- aqueous [Mo(SO4)(H2O)5]⁺, octahedral, quartet, ligand bound by 1 sulfuryl O; ligand, in any protonation state: sulfate: ωB97M-V/SMD//B3LYP-D4 with no outer waters WBO(Mo–O, ligand sulfuryl) 0.51, minimum molybdenum–water Wiberg bond index 0.33, maximum Mo–OH₂ Wiberg bond index 0.39